Calculated properties

With r2SCAN, we obtain for a neutral O vacancy (2-fold site) in PrC3O6H3 (space group R3m) (simulation box of 26 atoms) a calculated widest gap near the Fermi level of 1.238 eV and a calculated gap between filled and empty levels of 0.579 eV.